We ran DFT (PBEsol) on ordered Mg₀.₂₅Zn₀.₇₅O in P2₁/m and found that its atomic volume is 9.6 Å^3/atom.
When an As-for-O substitution (As_O) in AgNCO in P2₁/m (1 in 8) is calculated with rVV10 (remark: doubtful: it relaxed to a cell whose proportions differ from the given one's by over 8%), the substitution energy is 1.79 eV.
We ran BEEF-vdW on the MnFe₂PdNi₂ (110) surface in P4/mmm (7.4 Å film) and found that its DOS within ~0.2 eV of EF is 0.812 states/eV per atom, its spin polarization P close to the Fermi level is -63.15 % and its maximum atom-resolved spin moment is 3.939 μB.
When double perovskite Ba₂MgMoO₆ is calculated with PET-MAD-S 1.6 (machine-learned potential), the atomic volume is 13.3 Å^3/atom.
We ran hybrid DFT (HSE06) on the Ti₂Te₃ (100) surface in C2/m (18.0 Å film) and found that its valence band maximum below the vacuum level is 4.63 eV.
We ran hybrid DFT (HSE06) on ordered CaTe₀.₇₅Se₀.₂₅ in Pm3̄m and found that its a-axis lattice constant is 6.282 angstrom.
We ran vdW-DF on the rutile-type CaCl₂ (101) surface (6.9 Å film) and found that its computed energy band gap is 5.14 eV. Experimentally, bulk CaCl2 (Pnnm) has a band gap of 10.5 eV (single crystal, XPS and quantum yield).
We ran SOGGA on an In-for-Al substitution (In_Al) in Pd₂Au₂Al in I4/mmm (1 in 5) and found that its substitution energy is 1.31 eV.
When a Pd-for-Ir substitution (Pd_Ir) in LiSr₃IrO₆ in R3̄c (1 in 4) is calculated with DFT (LDA) (remark: doubtful: it includes the strain energy of another functional's geometry), the substitution energy is 1.25 eV.
When the TiTaNbIr (110) surface in F4̄3m (11.2 Å film) is calculated with DFT (PBEsol), the DOS within ~0.2 eV of EF is 0.967 states/eV per atom.
We ran DFT (r2SCAN) on a neutral vanadium vacancy defect (Va_V) (next to 8 V) in V₃W in Fm3̄m (32-atom cell) and found that its mean outward relaxation of the nearest neighbours around the defect is -0.043 angstrom and its greatest distance moved by any host atom is 0.043 angstrom.
When Ta₂Ti₃NbMo₁₀ in Amm2 is calculated with hybrid DFT (HSE06), the ΔEf is -0.09 eV/atom.
We ran DFT (LDA) on neutral interstitial Y (Yᵢ) in YZrAs in I4/mmm (30-atom cell, from the pure elements) (remark: doubtful: it includes the strain energy of another functional's geometry) and found that its formation energy is 3.68 eV.
When neutral antisite Pd on the Ag sublattice (Pd_Ag) in NbPd₉Ag₂ in P4/mmm (24-atom cell) is calculated with TM, the DOS within ~0.4 eV of EF is 0.896 states/eV per atom.
When a neutral Al vacancy (site 5 of 6) in GaAl6N3P4 in R3m (42-atom cell) is calculated with HSEsol, the computed highest occupied to lowest unoccupied eigenvalue gap is 0.000 eV and the maximum atom-resolved spin moment is 0.139 μB.
We ran DFT (r2SCAN) on ScMg₂Cu₂ in P1̄ and found that its isotropic Poisson ratio (VRH) is 0.323, its longitudinal sound speed in the polycrystalline material is 5.113 km s⁻¹, its shear sound speed (polycrystalline) is 2.617 km s⁻¹ and its θD from elastic constants is 330.8 K.
When the NbWMo₃ (110) surface in I4mm (8.9 Å film) is calculated with r²SCAN+SOC (remark: doubtful: it includes the strain energy of another functional's geometry), the surface energy γ is 3.01 J m-2.
When AgFeRh₄AlGa in I4̄m2 is calculated with PBEsol+DMFT, the largest persistent d-electron local moment in the paramagnet is 2.963 μB and the instantaneous d-shell moment (maximum over sites) is 3.103 μB.
We ran DFT (LDA) on a neutral Mg vacancy defect (Vac_Mg) in Mg₂Pt₅Cu in I4/mmm (32-atom cell) and found that its DOS within ~0.4 eV of EF is 0.676 states/eV per atom.
We ran r²SCAN+SOC on a neutral interstitial H atom (Hᵢ) in Hf₆CN₂ in P3̄1m (27-atom cell, from the pure elements) and found that its formation energy is -1.14 eV.
When W₅As₄ in I4/m is calculated with PET-MAD-S 1.6 (machine-learned potential), the B0 is 169 GPa.
When a Sn-for-Ni substitution (Sn_Ni) in FePt₂Ni in P4/mmm (1 in 8) is calculated with PET-OMat-S (machine-learned potential), the substitution energy is -0.04 eV.
We ran DFT (PBEsol) on NdRu₂P₂ in I4/mmm (remark: not the ground state) and found that its atomic volume is 16.1 Å^3/atom.
When the LuZnSn₂ (100) surface in P4/nmm (4.3 Å film) is calculated with DFT (PBEsol), the work function Φ is 4.08 eV.